DFT results

amorphous phase of In-Ga-Zn-O with 1:3:6 cation stoichiometry, O atom (neighbours Ga at 1.90 Å (which has 3 O), Ga at 2.02 Å (5 O), Ga at 2.04 Å (4 O), Zn at 2.06 Å (4 O); 3.06 Å from the defect) at an O vacancy holding one H (charge 0; as H on metal; the missing O was bonded to 1 Ga and 3 Zn; nearest metals Zn at 1.8 Å, Zn at 2.0 Å, Ga at 2.2 Å, Zn at 2.5 Å and Zn at 3.2 Å)
functional: HSE06 on r2SCAN geometries
remark: not checked against measurements; a learned potential made the glass; this form is never the stable one in HSE06
A<sub>iso</sub>(¹⁷O): -71.0 MHz
oxygen-17 principal hyperfine parameter A of smallest magnitude: -61.3 MHz
intermediate-magnitude principal value of the ¹⁷O hyperfine tensor: -61.6 MHz
largest-magnitude principal value of the ¹⁷O hyperfine tensor: -90.2 MHz

underdense amorphous InGaZnO<sub>4</sub> of density 5.24 g/cm³, O atom (neighbours Ga at 1.86 Å (which has 4 O), Ga at 1.87 Å (3 O), Ga at 2.04 Å (4 O); 2.04 Å from the defect) at an O vacancy holding one H (charge 0; as H on metal; the missing O was bonded to 2 Ga and 1 Zn; nearest metals Ga at 1.7 Å, Zn at 2.0 Å, Ga at 2.3 Å, Zn at 3.0 Å and Zn at 3.4 Å)
functional: LAK on r2SCAN geometries
remark: not checked against measurements; a learned potential made the glass; it may ionize in a larger cell; this form is never the stable one in HSE06
A<sub>iso</sub>(¹⁷O): -54.4 MHz
oxygen-17 principal hyperfine parameter A of smallest magnitude: -41.5 MHz
intermediate-magnitude principal value of the ¹⁷O hyperfine tensor: -41.7 MHz
largest-magnitude principal value of the ¹⁷O hyperfine tensor: -79.8 MHz